| compound | case | method | remark | result |
|---|---|---|---|---|
| amorphous Ga-Zn-O with Ga:Zn = 5:1 | O atom (neighbours Ga at 1.86 Å (which has 4 O), Ga at 1.87 Å (4 O), Zn at 1.97 Å (4 O); 2.23 Å from the defect) at an O vacancy (charge +2; the missing O was bonded to 2 Ga and 1 Zn; nearest metals Ga at 2.0 Å, Zn at 2.4 Å, Ga at 2.9 Å, Ga at 3.0 Å and Ga at 3.1 Å), convolved with a 1 eV broadening function, energies calibrated on the observed peak of ZnO | r2SCAN with half a core hole | such values missed their lab check; a learned potential made the glass; includes a lasting rearrangement of the glass | O K-edge absorption threshold (taken at a cross-section of 0.25 Mb) 532.98 eV; center of gravity of the O K-edge absorption from 528 to 548 eV 539.00 eV; O K-edge absorption peak energy (single peak) 536.3 eV |
| amorphous indium gallium zinc oxide with an atomic ratio of In:Ga:Zn = 5:1:3 | O atom (neighbours Zn at 1.92 Å (which has 4 O), Zn at 2.06 Å (4 O), In at 2.13 Å (5 O), In at 2.37 Å (6 O); 2.03 Å from the defect) at an O vacancy (charge +2; the missing O was bonded to 1 In and 3 Zn; nearest metals Zn at 2.2 Å, In at 2.2 Å, Zn at 2.3 Å, Zn at 2.3 Å and In at 2.8 Å), convolved with a 1 eV broadening function, energies calibrated on the observed peak of ZnO | r2SCAN with half a core hole | such values missed their lab check; a learned potential made the glass | O K-edge absorption threshold (taken at a cross-section of 0.25 Mb) 531.44 eV; center of gravity of the O K-edge absorption from 528 to 548 eV 538.24 eV; O K-edge XANES peak energy (peak 1 of 4) 533.8 eV; energy of the 2nd of 4 maxima in the oxygen K-edge X-ray absorption spectrum 536.5 eV; O K-edge XANES peak position (peak 3 of 4) 540.1 eV; O K-edge XAS peak position (4th of 4 peaks) 546.8 eV |
| amorphous In-Zn-O with In:Zn = 1:2 | O atom (neighbours Zn at 1.93 Å (which has 4 O), In at 2.05 Å (5 O), In at 2.13 Å (6 O); 3.23 Å from the defect) at an O vacancy (charge +2; the missing O was bonded to 3 Zn; nearest metals Zn at 2.1 Å, Zn at 2.2 Å, Zn at 2.8 Å, Zn at 2.8 Å and Zn at 3.2 Å), convolved with a 1 eV broadening function, energies calibrated on the observed peak of ZnO | r2SCAN with a full core hole | such values missed their lab check; a learned potential made the glass | O K-edge absorption threshold (taken at a cross-section of 0.25 Mb) 531.24 eV; center of gravity of the O K-edge absorption from 528 to 548 eV 538.53 eV; O K-edge XANES peak energy (peak 1 of 2) 532.8 eV; energy of the 2nd of 2 maxima in the oxygen K-edge X-ray absorption spectrum 537.7 eV |
| amorphous Ga-Zn-O with Ga:Zn = 1:1 | O atom (neighbours Ga at 1.84 Å (which has 4 O), Zn at 1.89 Å (4 O), Zn at 2.07 Å (4 O)), non-defective cell, melt-quench realization 7, spectrum broadened by 1 eV, photon energies calibrated using the experimental ZnO peak | LAK with a full core hole on r2SCAN geometries | such values missed their lab check; a learned potential made the glass | O K-edge absorption threshold (taken at a cross-section of 0.25 Mb) 532.00 eV; center of gravity of the O K-edge absorption from 528 to 548 eV 538.35 eV; O K-edge XANES peak energy (peak 1 of 4) 533.7 eV; energy of the 2nd of 4 maxima in the oxygen K-edge X-ray absorption spectrum 535.2 eV; O K-edge XANES peak position (peak 3 of 4) 537.9 eV; O K-edge XAS peak position (4th of 4 peaks) 545.2 eV |
| amorphous InGaZnO4 of low density (5.53 g/cm³) | O atom (neighbours Ga at 1.80 Å (which has 4 O), In at 2.13 Å (5 O), In at 2.20 Å (5 O); 2.74 Å from the defect) at an O vacancy (charge 0; the missing O was bonded to 2 In and 2 Ga; nearest metals Ga at 1.8 Å, In at 1.9 Å, Ga at 2.4 Å, In at 2.6 Å and Ga at 3.4 Å), 1 eV broadening, energy scale calibrated to ZnO's measured peak | r2SCAN with a full core hole | such values missed their lab check; a learned potential made the glass | O K-edge absorption threshold (taken at a cross-section of 0.25 Mb) 531.99 eV; center of gravity of the O K-edge absorption from 528 to 548 eV 538.26 eV; O K-edge XANES peak energy (peak 1 of 3) 533.1 eV; energy of the 2nd of 3 maxima in the oxygen K-edge X-ray absorption spectrum 535.8 eV; O K-edge XANES peak position (peak 3 of 3) 543.8 eV |
| amorphous Ga-Zn-O with Ga:Zn = 1:2 | O atom (neighbours Ga at 1.97 Å (which has 5 O), Zn at 1.97 Å (4 O), Zn at 1.99 Å (4 O), Zn at 2.08 Å (5 O)), non-defective cell, melt-quench realization 3, spectrum broadened by 1 eV, photon energies calibrated using the experimental ZnO peak | r2SCAN with half a core hole | such values missed their lab check; a learned potential made the glass | O K-edge absorption threshold (taken at a cross-section of 0.25 Mb) 532.26 eV; center of gravity of the O K-edge absorption from 528 to 548 eV 538.92 eV; O K-edge XANES peak energy (peak 1 of 4) 535.2 eV; energy of the 2nd of 4 maxima in the oxygen K-edge X-ray absorption spectrum 537.1 eV; O K-edge XANES peak position (peak 3 of 4) 541.8 eV; O K-edge XAS peak position (4th of 4 peaks) 544.1 eV |
| amorphous indium gallium zinc oxide with an atomic ratio of In:Ga:Zn = 1:2:1 | hydroxyl's O at interstitial H (charge +1) | r2SCAN with a full core hole | such values missed their lab check; a learned potential made the glass; some sites include a lasting rearrangement of the glass | O K-edge absorption onset averaged over the 3 sites bonded to 2 In and 1 Zn (0.25 Mb threshold, 1 eV broadening, calibrated to the measured ZnO peak) 533.53 eV; O K-edge absorption onset averaged over the 5 sites bonded to 1 In and 1 Ga (0.25 Mb threshold, 1 eV broadening, calibrated to the measured ZnO peak) 533.70 eV; ⟨E$_{onset}$⟩ of the O K edge (mean of 3 sites coordinated to 1 In + 1 Ga + 1 Zn, σ$_{abs}$ = 0.25 Mb, broadening 1 eV, aligned to exp. ZnO peak) 533.91 eV; normalized first moment of the O K-edge absorption spectrum over 528–548 eV (1 eV broadening, calibrated to the measured ZnO peak, 32-site average) 539.46 eV; lowest O K-edge XAS centroid among 32 sites (528–548 eV window, 1 eV broadening, aligned to the experimental peak of ZnO) 539.03 eV; center of gravity of the O K-edge absorption spectrum between 528 and 548 eV (broadened by 1 eV, calibrated against the measured peak of ZnO, highest of 32 sites) 540.01 eV |
| amorphous Ga-Zn-O with Ga:Zn = 1:5 | O atom (neighbours Zn at 1.91 Å (which has 4 O), Zn at 1.92 Å (4 O), Zn at 2.06 Å (4 O), Zn at 2.08 Å (5 O)), non-defective cell, melt-quench realization 5, spectrum broadened by 1 eV, photon energies calibrated using the experimental ZnO peak | LAK with a full core hole on r2SCAN geometries | such values missed their lab check; a learned potential made the glass | O K-edge absorption threshold (taken at a cross-section of 0.25 Mb) 531.76 eV; center of gravity of the O K-edge absorption from 528 to 548 eV 538.51 eV; O K-edge XANES peak energy (peak 1 of 2) 536.9 eV; energy of the 2nd of 2 maxima in the oxygen K-edge X-ray absorption spectrum 539.2 eV |
| amorphous indium gallium zinc oxide with an atomic ratio of In:Ga:Zn = 2:1:2 | O atom (neighbours Ga at 1.97 Å (which has 5 O), In at 2.13 Å (7 O), In at 2.17 Å (5 O), Zn at 2.40 Å (5 O)), non-defective cell, melt-quench realization 5, spectrum broadened by 1 eV, photon energies calibrated using the experimental ZnO peak | LAK with a full core hole on r2SCAN geometries | such values missed their lab check; a learned potential made the glass | O K-edge absorption threshold (taken at a cross-section of 0.25 Mb) 531.48 eV; center of gravity of the O K-edge absorption from 528 to 548 eV 538.42 eV; O K-edge XANES peak energy (peak 1 of 2) 533.0 eV; energy of the 2nd of 2 maxima in the oxygen K-edge X-ray absorption spectrum 539.5 eV |
| amorphous indium gallium zinc oxide with an atomic ratio of In:Ga:Zn = 3:2:1 | O atom (neighbours In at 2.08 Å (which has 5 O), In at 2.12 Å (6 O), In at 2.15 Å (6 O), In at 2.18 Å (6 O)), non-defective cell, melt-quench realization 8, spectrum broadened by 1 eV, photon energies calibrated using the experimental ZnO peak | r2SCAN with half a core hole | such values missed their lab check; a learned potential made the glass | O K-edge absorption threshold (taken at a cross-section of 0.25 Mb) 531.84 eV; center of gravity of the O K-edge absorption from 528 to 548 eV 538.90 eV; O K-edge XANES peak energy (peak 1 of 2) 533.7 eV; energy of the 2nd of 2 maxima in the oxygen K-edge X-ray absorption spectrum 537.4 eV |
| amorphous indium gallium zinc oxide with an atomic ratio of In:Ga:Zn = 3:1:2 | O atom (neighbours Zn at 1.95 Å (which has 4 O), In at 2.13 Å (5 O), In at 2.16 Å (5 O), In at 2.17 Å (6 O); 2.59 Å from the defect) at an O vacancy (charge 0; the missing O was bonded to 4 In; nearest metals In at 2.0 Å, In at 2.1 Å, In at 2.2 Å, In at 2.6 Å and Ga at 3.5 Å), convolved with a 1 eV broadening function, energies calibrated on the observed peak of ZnO | LAK with a full core hole on r2SCAN geometries | such values missed their lab check; a learned potential made the glass; includes a lasting rearrangement of the glass | O K-edge absorption threshold (taken at a cross-section of 0.25 Mb) 531.39 eV; center of gravity of the O K-edge absorption from 528 to 548 eV 538.64 eV; O K-edge XANES peak energy (peak 1 of 4) 533.0 eV; energy of the 2nd of 4 maxima in the oxygen K-edge X-ray absorption spectrum 535.6 eV; O K-edge XANES peak position (peak 3 of 4) 538.2 eV; O K-edge XAS peak position (4th of 4 peaks) 542.0 eV |
| amorphous indium gallium zinc oxide with an atomic ratio of In:Ga:Zn = 3:1:1 | O atom (neighbours Ga at 1.93 Å (which has 5 O), Zn at 2.08 Å (5 O), In at 2.18 Å (6 O), In at 2.34 Å (6 O)), non-defective cell, melt-quench realization 7, spectrum broadened by 1 eV, photon energies calibrated using the experimental ZnO peak | r2SCAN with half a core hole | such values missed their lab check; a learned potential made the glass | O K-edge absorption threshold (taken at a cross-section of 0.25 Mb) 531.56 eV; center of gravity of the O K-edge absorption from 528 to 548 eV 538.94 eV; O K-edge XANES peak energy (peak 1 of 5) 533.7 eV; energy of the 2nd of 5 maxima in the oxygen K-edge X-ray absorption spectrum 536.8 eV; O K-edge XANES peak position (peak 3 of 5) 539.1 eV; O K-edge XAS peak position (4th of 5 peaks) 541.3 eV |
| amorphous In-Ga-O with In:Ga = 1:5 | O atom (neighbours Ga at 1.86 Å (which has 5 O), Ga at 1.87 Å (4 O), Ga at 1.90 Å (5 O); 3.82 Å from the defect) at an O vacancy (charge 0; the missing O was bonded to 3 Ga; nearest metals Ga at 1.5 Å, Ga at 1.8 Å, Ga at 2.1 Å, Ga at 3.2 Å and Ga at 3.5 Å), convolved with a 1 eV broadening function, energies calibrated on the observed peak of ZnO | LAK with a full core hole on r2SCAN geometries | such values missed their lab check; a learned potential made the glass | O K-edge absorption threshold (taken at a cross-section of 0.25 Mb) 532.93 eV; center of gravity of the O K-edge absorption from 528 to 548 eV 538.82 eV; O K-edge XANES peak energy (peak 1 of 4) 534.8 eV; energy of the 2nd of 4 maxima in the oxygen K-edge X-ray absorption spectrum 536.2 eV; O K-edge XANES peak position (peak 3 of 4) 537.6 eV; O K-edge XAS peak position (4th of 4 peaks) 540.1 eV |
| amorphous indium gallium zinc oxide with an atomic ratio of In:Ga:Zn = 1:1:4 | O atom (neighbours Zn at 1.93 Å (which has 4 O), Zn at 1.98 Å (5 O), Zn at 1.99 Å (4 O), Zn at 2.10 Å (5 O)), non-defective cell, melt-quench realization 5, spectrum broadened by 1 eV, photon energies calibrated using the experimental ZnO peak | r2SCAN with a full core hole | such values missed their lab check; a learned potential made the glass | O K-edge absorption threshold (taken at a cross-section of 0.25 Mb) 531.95 eV; center of gravity of the O K-edge absorption from 528 to 548 eV 538.39 eV; O K-edge XANES peak energy (peak 1 of 2) 534.7 eV; energy of the 2nd of 2 maxima in the oxygen K-edge X-ray absorption spectrum 538.0 eV |
| amorphous In-Zn-O with In:Zn = 2:1 | O atom (neighbours In at 2.09 Å (which has 5 O), In at 2.17 Å (5 O), In at 2.19 Å (6 O), In at 2.35 Å (6 O)), non-defective cell, melt-quench realization 7, spectrum broadened by 1 eV, photon energies calibrated using the experimental ZnO peak | r2SCAN with a full core hole | such values missed their lab check; a learned potential made the glass | O K-edge absorption threshold (taken at a cross-section of 0.25 Mb) 531.66 eV; center of gravity of the O K-edge absorption from 528 to 548 eV 538.39 eV; O K-edge XANES peak energy (peak 1 of 3) 533.4 eV; energy of the 2nd of 3 maxima in the oxygen K-edge X-ray absorption spectrum 536.4 eV; O K-edge XANES peak position (peak 3 of 3) 538.3 eV |
| amorphous indium gallium zinc oxide with an atomic ratio of In:Ga:Zn = 1:4:1 | O atom (of a hydroxyl; neighbours Ga at 1.87 Å (which has 4 O), In at 2.24 Å (6 O), Zn at 2.49 Å (4 O); H at 0.973 Å; 0.97 Å from the defect) at interstitial H (charge +1; as a hydroxyl; nearest metals Ga at 2.3 Å, Ga at 2.6 Å, In at 2.7 Å, Zn at 3.0 Å and Ga at 3.2 Å), convolved with a 1 eV broadening function, energies calibrated on the observed peak of ZnO | r2SCAN with a full core hole | such values missed their lab check; a learned potential made the glass | O K-edge absorption threshold (taken at a cross-section of 0.25 Mb) 534.18 eV; center of gravity of the O K-edge absorption from 528 to 548 eV 539.45 eV; O K-edge XANES peak energy (peak 1 of 2) 535.9 eV; energy of the 2nd of 2 maxima in the oxygen K-edge X-ray absorption spectrum 538.2 eV |
| amorphous In-Ga-O with In:Ga = 2:1 | O atom (neighbours In at 2.06 Å (which has 5 O), In at 2.15 Å (6 O), In at 2.28 Å (6 O), In at 2.42 Å (6 O)), non-defective cell, melt-quench realization 8, spectrum broadened by 1 eV, photon energies calibrated using the experimental ZnO peak | LAK with a full core hole on r2SCAN geometries | such values missed their lab check; a learned potential made the glass | O K-edge absorption threshold (taken at a cross-section of 0.25 Mb) 531.44 eV; center of gravity of the O K-edge absorption from 528 to 548 eV 538.07 eV; O K-edge XANES peak energy (peak 1 of 3) 533.0 eV; energy of the 2nd of 3 maxima in the oxygen K-edge X-ray absorption spectrum 538.8 eV; O K-edge XANES peak position (peak 3 of 3) 541.3 eV |
| amorphous In-Zn-O with In:Zn = 1:1 | O atom (neighbours Zn at 2.03 Å (which has 4 O), In at 2.18 Å (4 O), In at 2.42 Å (5 O), In at 2.42 Å (6 O); 2.07 Å from the defect) at an O vacancy (charge +2; the missing O was bonded to 1 In and 2 Zn; nearest metals Zn at 2.0 Å, Zn at 2.1 Å, In at 2.2 Å, Zn at 3.4 Å and Zn at 3.6 Å), convolved with a 1 eV broadening function, energies calibrated on the observed peak of ZnO | r2SCAN with half a core hole | such values missed their lab check; a learned potential made the glass | O K-edge absorption threshold (taken at a cross-section of 0.25 Mb) 530.00 eV; center of gravity of the O K-edge absorption from 528 to 548 eV 537.62 eV; O K-edge XANES peak energy (peak 1 of 3) 532.4 eV; energy of the 2nd of 3 maxima in the oxygen K-edge X-ray absorption spectrum 534.0 eV; O K-edge XANES peak position (peak 3 of 3) 538.4 eV |
| amorphous In-Ga-O with In:Ga = 1:2 | random O atom, without defects | r2SCAN with half a core hole | such values missed their lab check; a learned potential made the glass | mean O K-edge absorption onset over 64 sites (cross-section threshold 0.25 Mb, 1 eV broadening, calibrated to the measured ZnO peak) 532.36 eV; lower end of the range of oxygen K-edge onsets across 64 sites (defined at 0.25 Mb, 1 eV spectral broadening, energy axis calibrated with the measured ZnO peak) 531.11 eV; highest site-resolved O K-edge NEXAFS onset (64 sites, threshold of 0.25 Mb, spectra broadened by 1 eV and calibrated to the experimental peak of ZnO) 533.64 eV; SD (1σ) of the O K-edge XANES onset energy over 64 sites 0.55 eV; arithmetic mean of the oxygen K-edge onsets of the 12 sites whose bonding environment is 3 Ga (defined at 0.25 Mb, 1 eV spectral broadening, energy axis calibrated with the measured ZnO peak) 533.12 eV; O K-edge absorption onset averaged over the 16 sites bonded to 2 In and 1 Ga (0.25 Mb threshold, 1 eV broadening, calibrated to the measured ZnO peak) 531.87 eV |
| amorphous In-Zn-O with In:Zn = 5:1 | O atom (of a hydroxyl; neighbours In at 2.14 Å (which has 5 O), In at 2.22 Å (6 O), In at 2.33 Å (5 O); H at 1.001 Å; 1.0 Å from the defect) at interstitial H (charge +1; as a hydroxyl; nearest metals In at 2.5 Å, In at 2.6 Å, In at 2.7 Å, In at 2.9 Å and In at 3.0 Å), convolved with a 1 eV broadening function, energies calibrated on the observed peak of ZnO | LAK with a full core hole on r2SCAN geometries | such values missed their lab check; a learned potential made the glass | O K-edge absorption threshold (taken at a cross-section of 0.25 Mb) 533.56 eV; center of gravity of the O K-edge absorption from 528 to 548 eV 539.36 eV; O K-edge XANES peak energy (peak 1 of 2) 535.1 eV; energy of the 2nd of 2 maxima in the oxygen K-edge X-ray absorption spectrum 539.1 eV |
| amorphous indium gallium zinc oxide with an atomic ratio of In:Ga:Zn = 2:1:1 | O atom (neighbours Zn at 1.95 Å (which has 4 O), Zn at 1.97 Å (4 O), In at 2.13 Å (6 O), In at 2.21 Å (6 O)), non-defective cell, melt-quench realization 5, spectrum broadened by 1 eV, photon energies calibrated using the experimental ZnO peak | LAK with a full core hole on r2SCAN geometries | such values missed their lab check; a learned potential made the glass | O K-edge absorption threshold (taken at a cross-section of 0.25 Mb) 532.20 eV; center of gravity of the O K-edge absorption from 528 to 548 eV 538.29 eV; O K-edge XANES peak energy (peak 1 of 2) 534.4 eV; energy of the 2nd of 2 maxima in the oxygen K-edge X-ray absorption spectrum 538.1 eV |
| amorphous indium gallium zinc oxide with an atomic ratio of In:Ga:Zn = 2:3:1 | mean spectrum of 8 random O atoms, non-defective cell, melt-quench realization 8, spectrum broadened by 1 eV, photon energies calibrated using the experimental ZnO peak | r2SCAN with half a core hole | such values missed their lab check; a learned potential made the glass | O K-edge absorption threshold (taken at a cross-section of 0.25 Mb) 532.45 eV; center of gravity of the O K-edge absorption from 528 to 548 eV 539.01 eV; O K-edge XANES peak energy (peak 1 of 2) 535.8 eV; energy of the 2nd of 2 maxima in the oxygen K-edge X-ray absorption spectrum 537.9 eV |
| amorphous Ga-Zn-O with Ga:Zn = 2:1 | O atom (neighbours Ga at 1.85 Å (which has 4 O), Ga at 1.94 Å (5 O), Ga at 1.99 Å (4 O), Ga at 2.25 Å (5 O)), non-defective cell, melt-quench realization 4, spectrum broadened by 1 eV, photon energies calibrated using the experimental ZnO peak | r2SCAN with a full core hole | such values missed their lab check; a learned potential made the glass | O K-edge absorption threshold (taken at a cross-section of 0.25 Mb) 533.03 eV; center of gravity of the O K-edge absorption from 528 to 548 eV 539.01 eV; O K-edge XANES peak energy (peak 1 of 4) 534.8 eV; energy of the 2nd of 4 maxima in the oxygen K-edge X-ray absorption spectrum 538.1 eV; O K-edge XANES peak position (peak 3 of 4) 539.8 eV; O K-edge XAS peak position (4th of 4 peaks) 545.0 eV |
| amorphous indium gallium zinc oxide with an atomic ratio of In:Ga:Zn = 2:1:3 | O atom (neighbours In at 2.07 Å (which has 5 O), In at 2.16 Å (5 O), In at 2.21 Å (6 O), Zn at 2.37 Å (6 O)), non-defective cell, melt-quench realization 2, spectrum broadened by 1 eV, photon energies calibrated using the experimental ZnO peak | LAK with a full core hole on r2SCAN geometries | such values missed their lab check; a learned potential made the glass | O K-edge absorption threshold (taken at a cross-section of 0.25 Mb) 531.13 eV; center of gravity of the O K-edge absorption from 528 to 548 eV 538.04 eV; O K-edge XANES peak energy (peak 1 of 4) 533.9 eV; energy of the 2nd of 4 maxima in the oxygen K-edge X-ray absorption spectrum 536.9 eV; O K-edge XANES peak position (peak 3 of 4) 539.5 eV; O K-edge XAS peak position (4th of 4 peaks) 544.8 eV |